Computed values

a parallel bilayer of CaI2 in AbC BcA stacking (sites lettered from the bottom, anions in capitals) was studied in r²SCAN+rVV10 (remark: not checked against measurements), where its valence band maximum relative to the vacuum above (at Γ) equals -7.001 eV, its share of the valence band maximum on layer 1 from the bottom equals 50 %, its share of the valence band maximum on layer 2 from the bottom equals 50 %, its conduction band minimum relative to the vacuum above (at M) equals -2.803 eV, its share of the conduction band minimum on layer 1 from the bottom equals 50 % and its share of the conduction band minimum on layer 2 from the bottom equals 50 %.
Within ωB97M-V//r²SCAN+rVV10, the reaction In* + 3 F* + Hdmae(g) → In vacancy + InF2(dmae)(g) + HF(g) (dmae = 2-dimethylaminoethoxide) at a top In atom (originally bonded to 6 F) on InF3(01-12) (1.17 nm² surface cell) (remark: r2SCAN+rVV10 missed its lab check on which materials etch) is found to have an overall reaction energy per atom removed of 4.00 eV.
Tin at the antimony position in ordered AlSb0.5As0.5 (P-4m2) (chemically ordered alloy) was studied in r²SCAN+rVV10 with HSE06 band edges (remark: not converged with the cell's size; spin-orbit coupling matters here, and is left out; this method missed its lab check), where its transition level above valence band (+1/0) equals 0.12 eV and its transition level below conduction band (+1/0) equals 1.21 eV.
Hafnium at the silicon position in β-N4Si3 (defects of charge -2 at 1×10²⁰ cm⁻³, no scattering by free electrons or holes, mean over crystal directions) was studied in r²SCAN + T-matrix and Boltzmann transport (remark: this method missed its lab check on dopants that give free carriers; the defect's scattering is probably a little low; this method makes the pure crystal's conductivity far too high), where its lattice thermal conductivity at 300 K (with only the defect's force-constant change) equals 76.8 W/(m K).